Relaxed structures from a DFT study of an O vacancy near the interface of SiO2 on Si0.5Ge0.5(001) strained to Si

They can include metastable forms and reference structures, such as a clean host or a free molecule. Learned potentials proposed many of the starting structures, and made any amorphous part.

A periodic cell (Ge88H12O137Si178), relaxed in HSE06:
415
Lattice="10.8886 10.8886 0 -10.8886 10.8886 0 0.5626 0.159 30.5215" pbc="T T T"
O -8.022 8.154 0.143
O 2.866 8.161 0.151
O -2.508 2.67 0.27
O -2.521 13.558 0.267
Si 1.7 7.082 0.599
Si -6.944 9.307 0.63
Si 3.941 9.317 0.637
Si -6.492 15.049 0.609
Si 4.402 15.041 0.628
Si 1.698 17.965 0.591
Si -1.742 9.108 0.749
Si -9.551 12.097 0.705
Si 1.325 12.107 0.701
Si -1.739 19.998 0.745
Si -1.429 3.778 0.844
Si -3.375 7.338 0.78
Si -3.609 12.423 0.762
Si 7.293 12.426 0.771
Si -1.452 14.674 0.845
Si -3.378 18.234 0.779
Si 2.82 5.405 1.878
Ge -5.262 8.213 1.949
Si 2.813 16.287 1.878
Si -2.564 5.486 2.014
Ge 0.135 8.226 1.97
Ge 5.626 8.223 1.951
Si -8.07 10.855 2.017
Si 2.809 10.867 2.015
Ge -5.189 13.673 2.032
Ge 5.715 13.675 2.045
Si -2.58 16.379 2.019
Ge 0.136 19.109 1.966
Si -2.606 10.819 2.122
Si 8.294 10.819 2.126
Ge 0.131 2.623 2.164
Ge 0.112 13.514 2.16
Ge -6.679 6.762 3.321
Ge 4.212 6.769 3.321
Si 1.55 4.076 3.388
Ge -1.171 6.789 3.443
Si -9.395 9.533 3.434
Si 1.491 9.542 3.435
Ge -6.674 12.27 3.368
Ge 4.215 12.274 3.366
Si 1.54 14.96 3.386
Ge -1.173 17.676 3.441
Si -3.87 4.146 3.47
Si -4.005 9.545 3.483
Si 6.888 9.549 3.483
Si -3.886 15.033 3.465
Ge -1.263 12.159 3.559
Ge 9.639 12.157 3.56
Ge 0.186 5.385 4.849
Si -8.014 8.165 4.761
Si -2.585 8.187 4.807
Si 2.874 8.171 4.758
Si -8.003 13.647 4.802
Si 2.883 13.649 4.8
Ge -5.329 16.317 4.836
Ge 0.181 16.272 4.849
Ge 5.564 16.315 4.836
Si -2.584 19.077 4.804
Si -2.566 2.758 4.858
Ge 0.147 10.806 4.927
Ge -5.351 10.89 4.872
Ge 5.538 10.894 4.868
Si -2.578 13.648 4.856
Ge 0.153 21.688 4.929
Ge -3.913 6.811 6.237
Ge 1.575 6.8 6.224
Si -6.732 9.508 6.223
Si 4.159 9.512 6.218
Ge -9.337 12.256 6.236
Ge 1.549 12.258 6.235
Si -6.694 14.972 6.239
Si 4.195 14.971 6.239
Ge -3.912 17.701 6.231
Ge 1.572 17.684 6.227
Si -1.221 4.063 6.254
Si -1.276 9.486 6.275
Ge -3.923 12.27 6.256
Ge 6.968 12.27 6.253
Si -1.227 14.952 6.252
Si -1.276 20.373 6.274
Si -2.577 5.396 7.63
Ge -5.319 8.203 7.643
Ge 0.147 8.16 7.639
Ge 5.572 8.206 7.635
Si -8.042 10.843 7.643
Si 2.848 10.844 7.639
Si -2.58 16.288 7.629
Ge 0.144 19.047 7.641
Ge 0.153 2.733 7.668
Si 2.878 5.414 7.659
Si -2.593 10.859 7.659
Si 8.295 10.857 7.657
Ge 0.151 13.624 7.667
Ge -5.307 13.656 7.657
Ge 5.584 13.653 7.655
Si 2.877 16.3 7.661
Ge -1.235 6.762 9.04
Si 1.514 9.514 9.045
Ge -6.705 12.245 9.025
Ge 4.185 12.243 9.024
Ge -1.241 17.653 9.043
Si 1.508 20.401 9.048
Si 1.548 4.067 9.055
Ge 4.206 6.808 9.074
Si -3.937 9.535 9.057
Si 6.949 9.536 9.055
Ge -1.255 12.237 9.082
Ge 9.631 12.234 9.079
Si -3.902 14.973 9.059
Si 1.547 14.955 9.058
Si 6.988 14.968 9.059
Ge 4.201 17.693 9.083
Si -2.588 8.16 10.406
Si 8.291 8.161 10.409
Ge 0.155 5.376 10.46
Si 2.847 8.202 10.468
Ge 0.146 10.833 10.478
Ge -5.329 10.888 10.454
Ge 5.558 10.884 10.456
Si -8.007 13.625 10.457
Si -2.591 13.642 10.489
Si 2.884 13.623 10.458
Si 8.296 13.633 10.49
Ge -5.276 16.301 10.477
Ge 0.151 16.267 10.46
Ge 5.613 16.292 10.479
Si 2.837 19.091 10.473
Ge 0.135 21.718 10.482
Si -1.282 9.473 11.819
Si 9.586 9.477 11.828
Si -1.227 4.064 11.882
Si 4.222 4.066 11.866
Ge -3.875 6.799 11.877
Ge 1.546 6.765 11.867
Si -6.725 9.573 11.854
Si 4.164 9.571 11.861
Ge -9.328 12.229 11.859
Ge 1.567 12.229 11.866
Ge -3.973 12.282 11.894
Ge 6.911 12.276 11.901
Si 4.223 14.947 11.873
Si -1.23 14.96 11.888
Ge -3.884 17.694 11.888
Ge 1.528 17.659 11.876
Ge 0.074 8.109 13.227
Ge -5.31 8.237 13.189
Ge 5.569 8.237 13.211
Si -2.654 10.793 13.18
Si 8.214 10.785 13.204
Ge 0.041 18.998 13.239
Ge 0.172 2.714 13.261
Si -2.541 5.403 13.297
Si 2.922 5.396 13.274
Si -8.024 10.879 13.331
Si 2.871 10.876 13.343
Ge 0.178 13.611 13.258
Si -2.546 16.301 13.307
Si 2.919 16.289 13.265
Ge -5.341 13.676 13.384
Ge 5.545 13.661 13.399
Ge -1.269 12.127 14.505
Ge 9.604 12.13 14.514
Ge 4.266 6.841 14.65
Si 1.475 9.431 14.575
Si 1.589 14.954 14.65
Ge 4.269 17.736 14.625
Si 1.457 20.328 14.557
Si 1.593 4.049 14.652
Si -3.973 9.524 14.656
Si 6.886 9.527 14.7
Si -3.871 15.024 14.745
Si 7.017 15.024 14.742
Ge -1.244 6.767 14.774
Ge -6.726 12.274 14.839
Ge -1.286 17.674 14.81
Ge 4.164 12.256 14.869
Si 0.063 10.716 15.868
Si 0.039 21.593 15.865
Si 2.806 8.151 16.006
Si -2.512 13.534 15.953
Si 8.357 13.529 15.969
Si 2.807 19.055 15.967
Ge 0.247 5.356 16.09
Ge -5.062 5.714 16.118
Ge 5.824 5.701 16.142
Si -2.633 8.229 16.081
Ge 0.247 16.275 16.086
Si 3.005 2.979 16.239
Si 8.184 8.22 16.154
Ge 5.594 10.839 16.249
Ge -5.263 10.865 16.169
Si 3.01 13.881 16.225
O 1.069 0.857 16.596
O 1.097 11.76 16.587
Si -0.821 3.588 17.239
Si -0.805 14.491 17.217
Si 4.234 4.585 17.367
Si 1.83 6.551 17.404
Si -6.901 9.593 17.364
Si -1.448 9.744 17.356
Si 9.418 9.741 17.372
Si -3.567 12.039 17.402
Si 7.308 12.041 17.439
Si 4.238 15.488 17.35
Si 1.844 17.467 17.388
Si 3.984 9.52 17.468
Si 0.788 1.984 17.725
O 2.278 2.639 17.721
Si 0.803 12.895 17.706
O 2.292 13.55 17.715
Ge -3.941 7.178 17.785
O 3.085 5.63 17.933
Ge 6.877 7.147 17.895
O -2.467 10.923 17.899
O 8.432 10.943 17.922
O 3.08 16.523 17.902
H -7.811 10.557 18.039
H 3.05 10.488 18.107
H -1.244 3.999 18.589
O -5.849 14.867 18.647
H -1.232 14.87 18.575
O 5.029 14.855 18.622
O 1.111 7.185 18.719
O -0.883 8.941 18.669
O -4.081 12.887 18.696
O 6.821 12.903 18.736
O 1.148 18.123 18.703
O -0.88 19.84 18.682
Si -5.548 8.547 18.904
O 0.305 12.129 19.036
O 0.319 1.205 19.059
Si 5.255 8.476 19.125
O -3.336 4.479 19.43
Si -0.243 7.667 19.444
Si -4.543 14.273 19.383
Si 6.329 14.297 19.389
O -3.304 15.326 19.434
O -1.233 17.28 19.408
Si -0.222 18.558 19.427
O -1.283 6.415 19.488
Si -2.863 6.026 19.664
O -4.951 9.844 19.736
Si -2.796 16.866 19.666
O 5.96 9.867 19.752
O -6.119 7.529 20.064
Si 0.051 1.245 20.645
Si 0.026 12.168 20.62
O 0.171 8.171 20.924
O -5.015 13.96 20.877
O 5.844 14.016 20.887
O 0.164 19.032 20.923
O -1.56 12.119 20.993
O 9.356 12.09 21.026
O 0.697 2.616 21.166
O -3.133 6.329 21.248
Si -5.248 10.415 21.226
Si 5.666 10.437 21.244
O 0.691 10.817 21.225
O 0.674 13.531 21.156
O -10.174 10.783 21.26
O -6.259 11.668 21.278
O 4.663 11.695 21.306
O -2.944 17.133 21.273
Si 4.657 7.726 21.383
O -7.607 13.872 21.494
O 3.26 13.865 21.531
O 3.147 7.21 21.708
Si -6.301 7.679 21.67
Si -6.165 13.22 21.727
Si 4.722 13.249 21.749
O -3.856 10.938 21.828
O 1.641 4.985 21.872
Si 0.029 9.482 21.858
O 7.058 10.927 21.872
O 1.612 15.878 21.898
Si 0.053 20.329 21.881
Si 1.81 3.369 22.048
O 4.957 9.202 22.037
O 3.065 18.172 22.028
O -5.931 9.208 22.069
O -1.556 9.741 22.076
O 9.362 9.719 22.126
Si -2.301 11.176 22.094
Si 8.617 11.154 22.133
Si 1.784 14.259 22.063
O 5.618 6.675 22.16
O -5.335 6.696 22.501
Si -3.835 16.989 22.621
Si -3.842 6.123 22.693
Si 2.438 6.13 22.689
Si 2.344 16.973 22.834
O -3.943 15.451 23.126
O -3.882 4.567 23.156
O 0.737 9.251 23.279
O -5.678 13.398 23.26
O 5.227 13.432 23.276
O 0.784 20.044 23.283
O -2.144 11.855 23.541
O 1.553 2.862 23.553
O 3.565 5.346 23.552
O 8.774 11.84 23.577
O 1.498 13.742 23.562
O 3.48 16.137 23.625
O 1.488 6.831 23.781
O -3.125 6.97 23.872
O 1.343 17.579 23.937
O -3.249 17.85 23.867
Si -4.7 14.387 24.091
Si 6.223 14.398 24.108
H 1.956 3.315 24.299
H 1.95 14.142 24.309
Si 0.72 8.101 24.404
Si 0.642 18.938 24.447
O -0.777 7.659 24.743
O -0.901 18.614 24.694
O -3.674 13.466 24.929
O 7.231 13.458 24.945
Si -2.786 12.116 24.99
Si 8.115 12.108 25.016
Si 3.925 5.159 25.106
Si -2.242 7.225 25.202
O -5.584 15.223 25.157
O 5.349 15.247 25.172
Si 3.933 16.007 25.157
Si -2.332 18.106 25.179
O -3.686 10.828 25.427
O 7.207 10.823 25.446
O 2.704 4.289 25.749
O 1.407 8.646 25.74
O 4.084 6.593 25.811
O 2.758 15.105 25.824
O 4.067 17.463 25.823
O 1.305 19.478 25.8
O -2.144 5.836 26.043
O 9.34 12.348 26.039
O -1.552 12.355 26.003
O -2.163 16.714 26.006
O -2.849 8.415 26.134
O 7.957 8.374 26.15
O -5.388 8.806 26.197
O 5.448 8.852 26.225
H -8.114 10.591 26.284
Si -3.963 9.565 26.409
Si 6.895 9.567 26.427
H 2.849 10.62 26.386
O 0.789 2.705 26.65
O 0.789 13.567 26.67
Si -6.315 7.668 26.901
Si 4.563 7.673 26.915
Si -8.758 9.43 26.906
Si 2.16 9.443 26.924
Si -0.696 2.251 27.149
Si 2.06 3.607 27.07
Si -0.712 13.13 27.134
Si 2.065 14.445 27.124
O -1.489 3.628 27.5
Si -1.888 5.204 27.509
O -7.611 8.428 27.506
O 3.259 8.398 27.544
O -1.498 14.514 27.474
Si -1.88 16.095 27.477
O 3.168 13.505 27.831
O -7.699 13.572 27.756
O -3.962 10.182 27.915
O 6.934 10.175 27.935
O -5.499 15.047 27.913
O 5.334 15.049 27.926
O -5.468 6.841 28.018
O 5.432 6.843 28.012
O 1.085 9.938 28.032
O 1.646 4.787 28.08
O 1.657 15.634 28.123
O -0.645 16.928 28.148
O 1.114 20.84 28.055
O -0.674 6.046 28.207
O -3.258 5.373 28.344
O -5.497 12.351 28.276
O 5.419 12.353 28.278
O -3.229 16.291 28.34
O -0.489 1.195 28.369
O -0.53 12.066 28.351
Si -6.277 13.746 28.496
Si 4.607 13.724 28.526
Si -4.816 16.359 28.594
Si 6.046 16.351 28.6
Si -4.712 11.124 28.998
Si 6.187 11.124 29.012
Si 0.61 5.537 29.061
Si 0.141 10.759 29.056
Si 11.044 10.763 29.071
Si 0.606 16.423 29.053
O -0.962 9.75 29.694
O 9.928 9.752 29.688
O 1.438 6.713 29.794
O -5.763 10.212 29.829
O 5.122 10.222 29.837
O 1.435 17.603 29.783
H -3.109 7.254 29.874
H -3.11 18.151 29.874
O -3.623 11.804 29.971
O 7.276 11.799 29.987
O 0.038 4.476 30.125
O 4.432 14.047 30.103
O -6.486 14.082 30.069
O -0.006 15.393 30.122
H 2.507 2.234 30.22
O 5.789 5.397 30.195
H 2.494 13.162 30.243
O 5.771 16.284 30.202
O -9.919 11.203 30.39
O 0.978 11.22 30.354
